{"compound": "W3MoS6Se2", "space_group": "P3m1", "system": "+1.5% uniaxial strain along [11-20]", "method": "PBE+D3(BJ)", "lattice parameter a [Å]": 3.187, "c lattice constant [Å]": 24.47, "crystallographic density Dx [g cm⁻³]": 7.630, "average nearest-neighbor distance ⟨dNN⟩ [Å]": 2.424, "d_min(W–first shell) [Å]": 2.402, "maximum distance from W to its first-shell neighbors [Å]": 2.532}